compound & symmetry & theory & highest long-lived on-site d-electron moment in the paramagnetic (PM) phase [μB] & maximum equal-time d-shell moment [μB] & quasiparticle mass enhancement \\
\hline
PdAuCu$_{2}$ & R3m, no. 160 & PBEsol+DMFT & 0.027 & 0.611 & 1.017 \\